DFT results

According to DFT-r2SCAN, Ba3Hf2O7 [I4/mmm] has an electronic dielectric permittivity εel (r2SCAN meta-GGA) of 4.16. At the DFT-r2SCAN level, CaAlB₃O₇ [Pc, #7] shows an electronic dielectric permittivity εel (r2SCAN meta-GGA) of 2.95. At the DFT-r2SCAN level, LiMgIn₃P₄ [I222, #23] shows an electronic dielectric permittivity εel (r2SCAN meta-GGA) of 8.69. According to DFT-r2SCAN, HgBe₄I₁₀ [P1, #1] has an electronic dielectric permittivity εel (r2SCAN meta-GGA) of 2.83. According to DFT-r2SCAN, MgAl2GeN4 [I-42m] has an electronic dielectric permittivity εel (r2SCAN meta-GGA) of 4.49. According to DFT-r2SCAN, SrCdO₂ [Fd3̄m, #227] has an electronic dielectric permittivity εel (r2SCAN meta-GGA) of 4.33. At the DFT-r2SCAN level, germanium disulfide [P4₂/nmc, #137] shows an electronic dielectric permittivity εel (r2SCAN meta-GGA) of 5.63. According to DFT-r2SCAN, samarium scandate [Pnma, #62] has an electronic dielectric permittivity εel (r2SCAN meta-GGA) of 4.47. According to DFT-r2SCAN, ScGaO₃ [C2/m, #12] has an electronic dielectric permittivity εel (r2SCAN meta-GGA) of 3.85. According to DFT-r2SCAN, LiBe₂GaSe₄ [Pmn2₁, #31] has an electronic dielectric permittivity εel (r2SCAN meta-GGA) of 5.62. According to DFT-r2SCAN, LaCuO₂ [Pnma, #62] has an electronic dielectric permittivity εel (r2SCAN meta-GGA) of 5.11. According to DFT-r2SCAN, HP-bismuth oxide has an electronic dielectric permittivity εel (r2SCAN meta-GGA) of 6.38. At the DFT-r2SCAN level, BiNbO₂(SeO₃)₂ [Aem2, #39] shows an electronic dielectric permittivity εel (r2SCAN meta-GGA) of 4.71. At the DFT-r2SCAN level, Mg₃WN₄ [Pmn2₁, #31] shows an electronic dielectric permittivity εel (r2SCAN meta-GGA) of 4.57. According to DFT-r2SCAN, MgCd2GeTe2Se2 [P3m1] has an electronic dielectric permittivity εel (r2SCAN meta-GGA) of 10.11. According to DFT-r2SCAN, Sr7Al6HfO18 [R-3] has an electronic dielectric permittivity εel (r2SCAN meta-GGA) of 3.17. According to DFT-r2SCAN, Ca₂PbS₃ [P3̄m1, #164] has an electronic dielectric permittivity εel (r2SCAN meta-GGA) of 6.02. According to DFT-r2SCAN, InGa₂P₃ [P3m1, #156] has an electronic dielectric permittivity εel (r2SCAN meta-GGA) of 9.53. According to DFT-r2SCAN, HfZrS6 [Pm] has an electronic dielectric permittivity εel (r2SCAN meta-GGA) of 6.89. According to DFT-r2SCAN, ZnTiN2 [P3m1] has an electronic dielectric permittivity εel (r2SCAN meta-GGA) of 10.74. According to DFT-r2SCAN, K₂Mg₃Te₄ [C222, #21] has an electronic dielectric permittivity εel (r2SCAN meta-GGA) of 4.60. At the DFT-r2SCAN level, Ca₆Mg(CO₃)₇ [R3̄, #148] shows an electronic dielectric permittivity εel (r2SCAN meta-GGA) of 2.65. At the DFT-r2SCAN level, MgSi₂O₅ [Cmme, #67] shows an electronic dielectric permittivity εel (r2SCAN meta-GGA) of 2.19. At the DFT-r2SCAN level, V₂MoO₈ [Cmm2, #35] shows an electronic dielectric permittivity εel (r2SCAN meta-GGA) of 5.85.